Computed values

When one H2 molecule in a-Si:H supercell of composition H12Si108 (hydrogen atomic fraction 10%) (at one cell's bottleneck, in a ring of 15 Si atoms, centred 1.4 Å from the nearest atom of the undisturbed glass, closest contact H to H 1.62 Å, at the transition state) is calculated with r²SCAN+rVV10 (remark: a learned potential made the glass; for the intact gas, which may also react with the glass), the ω_harm of the guest (highest mode, fixed host) is 4300 1/cm, the harmonic vibrational frequency of the guest's 2nd highest mode with the glass atoms frozen is 770 1/cm, the harmonic wavenumber ν̃ of the 3rd highest guest mode in a rigid glass matrix is 470 1/cm and the ω_harm of the guest (4th highest mode, fixed host) is 250 1/cm.

We ran r²SCAN+rVV10 on one Cl2 molecule in hydrogenated amorphous carbon (a-C:H) with 36% H (modelled as C96H54) (at one cell's lowest site, centred 1.14 Å from the nearest atom of the undisturbed glass, closest contact Cl to H 2.44 Å, at rest) (remark: the glass is a bond-switching model; for the intact gas, which may also react with the glass) and found that its ω_harm of the guest (highest mode, fixed host) is 420 1/cm, its harmonic vibrational frequency of the guest's 2nd highest mode with the glass atoms frozen is 280 1/cm, its harmonic wavenumber ν̃ of the 3rd highest guest mode in a rigid glass matrix is 210 1/cm, its ω_harm of the guest (4th highest mode, fixed host) is 170 1/cm, its ω_harm of the guest (5th highest mode, fixed host) is 130 1/cm and its ω_harm of the guest (6th highest mode, fixed host) is 100 1/cm.

We ran r²SCAN+rVV10 on one He atom in phosphosilicate glass (PSG) with P:Si = 1:8 (Si32P4O74 model) (at the TS, bottleneck of one cell, ring = 6 Si + 6 O, d(bottleneck center–nearest atom) = 2.11 Å in the unperturbed host, guest–host d_min = 2.29 Å for He···O) (remark: the glass is a bond-switching model) and found that its ω_harm of the guest (highest mode, fixed host) is 480 1/cm and its harmonic vibrational frequency of the guest's 2nd highest mode with the glass atoms frozen is 290 1/cm.

When one Cl2 molecule in borophosphosilicate glass (BPSG) with 3 B and 2 P atoms per 14 Si atoms (Si28B6P4O75 cell) (transition state, bottleneck of one cell, ring atoms: 8 Si, 1 P and 9 O, center to nearest atom of unperturbed glass: 2.29 Å, shortest contact: 2.68 Å for Cl–O) is calculated with r²SCAN+rVV10 (remark: the glass is a bond-switching model; bonds of the glass change; a lower path may be missing), the ω_harm of the guest (highest mode, fixed host) is 570 1/cm, the harmonic vibrational frequency of the guest's 2nd highest mode with the glass atoms frozen is 210 1/cm, the harmonic wavenumber ν̃ of the 3rd highest guest mode in a rigid glass matrix is 200 1/cm, the ω_harm of the guest (4th highest mode, fixed host) is 190 1/cm and the ω_harm of the guest (5th highest mode, fixed host) is 140 1/cm.

We ran r²SCAN+rVV10 on one CH4 molecule in a-SiOCN (11 at.% H, Si40O40N18C10H14 supercell) (energetically preferred site in one glass model, centered 2.76 Å from the nearest atom of the unperturbed network, closest approach H–H at 2.38 Å, guest at rest) (remark: the glass is a bond-switching model) and found that its ω_harm of the guest (13th highest mode, fixed host) is 130 1/cm, its ω_harm of the guest (14th highest mode, fixed host) is 110 1/cm and its ω_harm of the guest (15th highest mode, fixed host) is 80 1/cm.

When one CO2 molecule in porous methylated silica glass (SiCOH) containing two CH3 groups per three Si (modeled by Si27C18O45H54) (transition state at a single cell's bottleneck: centre to nearest atom of the empty glass 2.5 Å, shortest guest–glass separation O···H 2.64 Å) is calculated with r²SCAN+rVV10 (remark: the glass is a bond-switching model; one of the path's saddles is unconfirmed, so the barrier may be too low), the ω_harm of the guest (highest mode, fixed host) is 2410 1/cm, the harmonic vibrational frequency of the guest's 2nd highest mode with the glass atoms frozen is 1350 1/cm, the harmonic wavenumber ν̃ of the 3rd highest guest mode in a rigid glass matrix is 640 1/cm, the ω_harm of the guest (4th highest mode, fixed host) is 640 1/cm, the ω_harm of the guest (5th highest mode, fixed host) is 90 1/cm and the ω_harm of the guest (6th highest mode, fixed host) is 80 1/cm.

When one NH3 molecule in SiO2 glass of ordinary density modelled by the bond-switching method (lowest-energy interstitial site of one cell, centre 2.36 Å from the nearest pristine host atom, shortest contact with the host N···Si 2.00 Å, static configuration) is calculated with r²SCAN+rVV10 (remark: the glass is a bond-switching model), the ω_harm of the guest (7th highest mode, fixed host) is 770 1/cm, the ω_harm of the guest (8th highest mode, fixed host) is 760 1/cm, the ω_harm of the guest (9th highest mode, fixed host) is 400 1/cm, the ω_harm of the guest (10th highest mode, fixed host) is 290 1/cm and the ω_harm of the guest (11th highest mode, fixed host) is 190 1/cm.

When one Ar atom in Si4O5N2 in the amorphous state (transition state, bottleneck of one cell, ring atoms: 6 Si, 1 N and 5 O, center to nearest atom of unperturbed glass: 1.97 Å, shortest contact: 2.54 Å for Ar–O) is calculated with r²SCAN+rVV10 (remark: a learned potential made the glass), the ω_harm of the guest (highest mode, fixed host) is 300 1/cm and the harmonic vibrational frequency of the guest's 2nd highest mode with the glass atoms frozen is 220 1/cm.